{"formula": "cubic Ni2AgGe", "sg": "Fm-3m", "xc": "r²SCAN", "density of states within about 0.2 eV of the Fermi level [states/eV per atom]": 0.552, "mean Fermi velocity [10⁵ m/s]": 5.999, "shear modulus (Hill average) [GPa]": 9.66, "Young's modulus (Hill average) [GPa]": 28.43, "elastic constant C11 [GPa]": 176.6, "elastic constant C12 [GPa]": 163.8}
{"formula": "Mo5Ag", "sg": "P2/m", "xc": "EAM (force field)", "volume [Å³ per atom]": 16.1}
{"formula": "monoclinic Sr4AgCuO8", "sg": "C2/m", "case": "-1.5% (001) biaxial strain", "xc": "vdW-DF-C09", "remark": "doubtful", "density of states within about 0.4 eV of the Fermi level [states/eV per atom]": 0.356}
{"formula": "ThTe2I2", "case": "sheet", "xc": "PBEsol", "electron affinity [eV]": 4.07}